First-principles data

At the LDA level, HgTlInSnI4 [Cm] (remark: doubtful: it includes the strain energy of another functional's geometry) shows an alloy formation enthalpy from the C2/m parent compounds HgTl2SnI4 and HgIn2SnI4 of 0.794 meV/atom.